Calculated properties

When clathrate-I Ba₄Zn₃Ge₂₀ is calculated with DFT (r2SCAN), the density ρ is 5.84 g cm⁻³, the cohesive energy per atom is 3.67 eV per atom and the DOS at the Fermi level is 0.196 per eV per atom.